Computed values

Compound & Space group & System & Theory & Largest local d moment surviving at long times in the paramagnet [μB] & Maximum equal-time d-shell moment [μB] & Quasiparticle mass enhancement \\
\hline
WMo2O8 & P-3m1, no. 164 & biaxial ε∥ = -1.5%, (0001) plane & PBEsol+DMFT & 0.105 & 1.592 & 1.078 \\
cubic SRO & Pm-3m, no. 221 & - & PBEsol+DMFT & 1.067 & 1.785 & 2.264 \\